DFT results

* barium strontium tungsten selenide Ba2SrWSe6 in #12: HSE06 hybrid DFT formation enthalpy -1.30 eV atom⁻¹
* Mg3Cd2BeSe6 in P3m1: DFT-LDA formation enthalpy -0.88 eV atom⁻¹
* yttrium bismuth oxide Y2BiO2 in #139: WC (remark: doubtful: it includes the strain energy of another functional's geometry) formation enthalpy -2.78 eV atom⁻¹
* Hg5SnSe5Te in #25: PBEsol+D3 formation enthalpy -0.15 eV atom⁻¹
* copper manganese oxide CuMnO2 in #166: r2SCAN meta-GGA formation enthalpy -1.51 eV atom⁻¹
* CrPt3 in Pmmn: DFT-LDA (remark: not the ground state; doubtful: it includes the strain energy of another functional's geometry) formation enthalpy -0.11 eV atom⁻¹
* Ba2Mg2AsSbF2 in P4mm: PET-MAD-S 1.6 (machine-learned potential) formation enthalpy -2.29 eV atom⁻¹
* CuSbF6 in #163: MS0 (remark: doubtful: it includes the strain energy of another functional's geometry) formation enthalpy -1.96 eV atom⁻¹
* Sc2IrCu in Fm-3m: PET-OMAD-S (machine-learned potential) formation enthalpy -0.69 eV atom⁻¹
* Ir-Fe-Cu compound Ir3Fe3Cu2 in #65: PET-OMat-S (machine-learned potential) formation enthalpy 0.06 eV atom⁻¹
* molybdenum carbide Mo2C in #140: SG4 formation enthalpy 0.12 eV atom⁻¹; vs experiment: Mo2C (hexagonal, P63/mmc): formation enthalpy -11 kcal/mol
* Sr-Ca-Pt-Al compound SrCaPt2Al6 in #38: PET-OMat-S (machine-learned potential) formation enthalpy -0.68 eV atom⁻¹
* CFN in #44: rVV10 formation enthalpy -0.12 eV atom⁻¹
* Ti3Se4Te2 in #12: rev-vdW-DF2 formation enthalpy -1.01 eV atom⁻¹
* Co-Ni-Al compound Co2NiAl2 in #160: RPA@PBEsol (remark: doubtful: it includes the strain energy of another functional's geometry) formation enthalpy -0.29 eV atom⁻¹
* KCN in Pmmn: DFT-LDA formation enthalpy -0.25 eV atom⁻¹; vs experiment: KCN (Fm-3m): formation enthalpy -113 kJ/mol (298 K)
* Sc-Pt-Cu compound Sc3PtCu2 in #123: HSE06 hybrid DFT formation enthalpy -0.66 eV atom⁻¹
* lanthanum rhodium copper germanide La2RhCuGe4 in #38: vdW-DF2 (remark: doubtful: it includes the strain energy of another functional's geometry) formation enthalpy -0.51 eV atom⁻¹
* Au-Mn-Li compound Au4Mn2Li3 in #12: PET-OMat-S (machine-learned potential) formation enthalpy -0.28 eV atom⁻¹
* CaCu3InS4 in Ama2: AM05 (remark: doubtful: it includes the strain energy of another functional's geometry) formation enthalpy -0.64 eV atom⁻¹
* W-Cu-Ag-Ga compound W4CuAgGa2 in #6: GGA-PBEsol formation enthalpy 0.15 eV atom⁻¹
* lanthanum lithium aluminum germanide La2Li3AlGe4 in #115: SCAN (remark: doubtful: it includes the strain energy of another functional's geometry) formation enthalpy -0.69 eV atom⁻¹
* ordered Mg0.4Zn0.6O in #44: r2SCAN meta-GGA formation enthalpy -2.16 eV atom⁻¹
* SrPbCu2As2 in P-3m1: r2SCAN meta-GGA formation enthalpy -0.50 eV atom⁻¹